Simulation summary

## BaCaMgAu2 [I-4m2]
AM05 results
density of electronic states g(E) within roughly 0.4 eV on either side of the Fermi level: 0.623 states/eV per atom

## TiMo2NbS8 [Imm2, no. 44], neutral sulfur vacancy (site 3 of 4), 24-atom cell
r2SCAN results
density of electronic states g(E) within roughly 0.4 eV on either side of the Fermi level: 0.287 states/eV per atom
spin polarisation of the electronic states near the Fermi level: 18.95 %
total spin magnetic moment of the cell: 2.167 μB
max. atomic spin moment ms: 0.409 μB

## LaThPt4Si4 [C2/m]
PBEsol results
density of electronic states g(E) within roughly 0.4 eV on either side of the Fermi level: 0.578 states/eV per atom

## YCu6Ge2 [P4/mmm, no. 123], neutral interstitial boron atom, 36-atom cell
PBEsol results
density of electronic states g(E) within roughly 0.4 eV on either side of the Fermi level: 0.322 states/eV per atom

## WCr2 [Fd-3m], Ti substituting for Cr, 1 in 16
HSE03 results
density of electronic states g(E) within roughly 0.4 eV on either side of the Fermi level: 0.887 states/eV per atom

## MgCrFe2B4 [Pmmm, no. 47], carbon at the boron position (3-fold site), 1 in 16
r2SCAN results
remark: doubtful: the cells may be in different spin or electronic states, so their differences needn't come from the stated change
density of electronic states g(E) within roughly 0.4 eV on either side of the Fermi level: 0.296 states/eV per atom
spin polarisation of the electronic states near the Fermi level: -31.60 %
total spin magnetic moment of the cell: 8.304 μB

## A15 W3Si [Pm-3n, no. 223], neutral tungsten vacancy, 32-atom cell
HISS results
density of electronic states g(E) within roughly 0.4 eV on either side of the Fermi level: 0.335 states/eV per atom

## Ir3RhIn4 [I4/mmm], neutral N interstitial, 32-atom cell
HSE06 results
density of electronic states g(E) within roughly 0.4 eV on either side of the Fermi level: 0.385 states/eV per atom

## Cr3Si-type Mo3Sn, yttrium at the molybdenum position, 1 in 24
r2SCAN results
density of electronic states g(E) within roughly 0.4 eV on either side of the Fermi level: 0.538 states/eV per atom

## Ca2MgZnBi4 [C2, no. 5]
PBEsol results
remark: doubtful
density of electronic states g(E) within roughly 0.4 eV on either side of the Fermi level: 0.189 states/eV per atom

## pentatitanium trisilicide [I4/mcm, no. 140]
HSE06 results
density of electronic states g(E) within roughly 0.4 eV on either side of the Fermi level: 0.752 states/eV per atom

## BaCu2Sb2 [P4/nmm, no. 129]
r2SCAN+SOC results
density of electronic states g(E) within roughly 0.4 eV on either side of the Fermi level: 0.304 states/eV per atom

## Ba3LaO4 [P-1, no. 2]
WC results
density of electronic states g(E) within roughly 0.4 eV on either side of the Fermi level: 0.222 states/eV per atom

## CaLa9Y2 [P4/mmm, no. 123]
r2SCAN results
density of electronic states g(E) within roughly 0.4 eV on either side of the Fermi level: 1.471 states/eV per atom

## NbVSb4 [Cm, no. 8], tungsten at the niobium position, 1 in 6
optB88-vdW results
density of electronic states g(E) within roughly 0.4 eV on either side of the Fermi level: 0.390 states/eV per atom

## NbMo3Se4Te4 [P3m1, no. 156], chromium at the molybdenum position (next to 6 Se), 1 in 9
r2SCAN results
remark: doubtful: the cells may be in different spin or electronic states, so their differences needn't come from the stated change
density of electronic states g(E) within roughly 0.4 eV on either side of the Fermi level: 0.261 states/eV per atom
spin polarisation of the electronic states near the Fermi level: -8.70 %
total spin magnetic moment of the cell: 2.507 μB

## TaPt2 [I4/mmm, no. 139], cobalt at the platinum position, 1 in 18
SOGGA11 results
density of electronic states g(E) within roughly 0.4 eV on either side of the Fermi level: 0.366 states/eV per atom

## HfIrGe [Pnma]
PBEsol results
density of electronic states g(E) within roughly 0.4 eV on either side of the Fermi level: 0.526 states/eV per atom

## TiHf2TaSe8 [P2/m], V substituting for Hf (site 1 of 2), 1 in 4
r2SCAN+D3(BJ)-ATM results
density of electronic states g(E) within roughly 0.4 eV on either side of the Fermi level: 0.412 states/eV per atom
spin polarisation of the electronic states near the Fermi level: 29.15 %
total spin magnetic moment of the cell: 1.762 μB
max. atomic spin moment ms: 1.640 μB

## karelianite (divanadium trioxide), platinum at the vanadium position, 1 in 16
PBEsol results
density of electronic states g(E) within roughly 0.4 eV on either side of the Fermi level: 0.581 states/eV per atom
spin polarisation of the electronic states near the Fermi level: 16.28 %
total spin magnetic moment of the cell: 14.36 μB
max. atomic spin moment ms: 1.064 μB

## LaRuGe [P4/nmm], neutral H interstitial, 24-atom cell
r2SCAN+SOC results
density of electronic states g(E) within roughly 0.4 eV on either side of the Fermi level: 0.624 states/eV per atom

## Mg2Rh [I4/mcm, no. 140], cadmium at the magnesium position, 1 in 16
AM05 results
density of electronic states g(E) within roughly 0.4 eV on either side of the Fermi level: 0.426 states/eV per atom

## Pu2Pt2In [P4/mbm, no. 127], tin at the indium position, 1 in 6
PBEsol+SOC results
remark: not the ground state
density of electronic states g(E) within roughly 0.4 eV on either side of the Fermi level: 2.243 states/eV per atom
total spin magnetic moment of the cell: 55.14 μB
max. atomic spin moment ms: 4.521 μB
highest atom-resolved orbital moment mL in absolute value: 2.618 μB

## Nb2TiMoC4 [I-4m2, no. 119], neutral antisite niobium on the titanium sublattice, 32-atom cell
HSE06 results
density of electronic states g(E) within roughly 0.4 eV on either side of the Fermi level: 0.320 states/eV per atom

## La2Zn4SnGe3 [P-4m2, no. 115], neutral zinc vacancy (site 3 of 3), 30-atom cell
HSE06 results
density of electronic states g(E) within roughly 0.4 eV on either side of the Fermi level: 0.219 states/eV per atom

## Heusler FeCo2Ge, molybdenum at the cobalt position, 1 in 16
PBEsol results
density of electronic states g(E) within roughly 0.4 eV on either side of the Fermi level: 1.071 states/eV per atom
spin polarisation of the electronic states near the Fermi level: -57.15 %
total spin magnetic moment of the cell: 41.29 μB
max. atomic spin moment ms: 2.844 μB

## VSnS2Se2 [P-3m1, no. 164], antimony at the tin position, 1 in 4
rev-vdW-DF2 results
density of electronic states g(E) within roughly 0.4 eV on either side of the Fermi level: 0.483 states/eV per atom
spin polarisation of the electronic states near the Fermi level: 53.65 %
total spin magnetic moment of the cell: 4.115 μB
max. atomic spin moment ms: 1.160 μB

## Ba2PdCuN [P4/mmm, no. 123], arsenic at the nitrogen position, 1 in 6
r2SCAN results
density of electronic states g(E) within roughly 0.4 eV on either side of the Fermi level: 0.245 states/eV per atom

## Sc3GeN2 [P63/mmc, no. 194], neutral nitrogen self-interstitial, 36-atom cell
r2SCAN results
density of electronic states g(E) within roughly 0.4 eV on either side of the Fermi level: 0.208 states/eV per atom

## TiMoSe3Te [P3m1, no. 156], phosphorus at the selenium position (site 2 of 3), 1 in 12
vdW-DF3-opt2 results
density of electronic states g(E) within roughly 0.4 eV on either side of the Fermi level: 0.464 states/eV per atom

## Ni4AgAl5 [P4/mmm, no. 123]
MS0 results
density of electronic states g(E) within roughly 0.4 eV on either side of the Fermi level: 0.344 states/eV per atom

## Ta3Ti2VC6 [P-1, no. 2]
rMS-RPBEl results
density of electronic states g(E) within roughly 0.4 eV on either side of the Fermi level: 0.346 states/eV per atom